Ca$_{3}$GeS (Imma, #74) was studied in DFT (LDA), where its average volume per atom equals 27.1 Å^3/atom.